When Ni substituting for Cu in Ba2CuO2F (R-3m) (1 in 7) is calculated with DFT (r2SCAN), the net spin moment of the cell is 1 μB and the largest spin moment on one atom is 0.832 μB.